At the HSE06 hybrid DFT level, CsKAs3 (Fmmm, No. 69) shows a calculated smallest direct gap of 0.887 eV.